tetragonal Hf4RhIn (P4/mmm)
functional: r2SCAN
resistivity ρ at 300 K: 33.3 μΩ-cm

cubic FrCsAgGaF6 (F-43m)
functional: PBEsol
static relative permittivity: 9.1

rhombohedral Ag2TeF6 (R-3)
functional: r2SCAN
calculated energy band gap: 3.08 eV

RbNaS (P4/nmm)
functional: r2SCAN
calculated E_g (direct): 3.040 eV

monoclinic ordered Ba0.2Sr0.4Ca0.4O (C2/m)
functional: rigid-ion Morse (force field)
K_0: 82 GPa

MgO (F-43m)
functional: LDA
remark: doubtful: it includes the strain energy of another functional's geometry
total energy with respect to the NaCl-type structure: 176.2 meV per atom

tetragonal Cs2RhClBr5 (I4mm)
functional: r2SCAN
magnetization M: 0.11 μB per atom

Ba4SiGeS4Se4 (Pm), +0.75% uniaxial strain along [010]
functional: r2SCAN
frequency of the lowest Γ-point optical mode (negative values denote imaginary frequencies): 49.61 cm^-1
average high-frequency dielectric constant: 4.803
static refractive index n(0) averaged over directions: 2.192

monoclinic In2AlSbAs2 (Cm)
functional: r2SCAN
E_form: -0.38 eV atom⁻¹

rhombohedral Sc2NO (R-3m)
functional: PBEsol
Debye characteristic temperature from elastic data: 834.9 K

monoclinic Ba2Sr3Pd (C2/m)
functional: HISS
calculated energy band gap: 0.00 eV

orthorhombic YNi4Ga (Cmmm)
functional: PBEsol
resistivity ρ at 300 K: 13.1 μΩ-cm